formula; symmetry; case; functional; a [angstrom]; mean distance between the dopant and its 12 nearest neighbours [angstrom]; change in cell volume per atom [%]
IrNi₇; Fm3̄m, no. 225; Zn at the Ni position (ZnNi) (next to 2 Ir and 10 Ni), sublattice concentration 1/28; DFT-PBEsol; 7.065; 2.520; 0.604